Computed values

PBEsol gives Ni substituting for Cu (site 5 of 6) in Co4Cu3 (space group P3m1) (16.7% Ni) a density of states within about 0.4 eV of the Fermi level of 0.864 states/eV per atom, a spin polarisation near the Fermi level of -51.85 %, a net spin moment of the cell of 12.99 μB and a largest spin moment on one atom of 1.661 μB.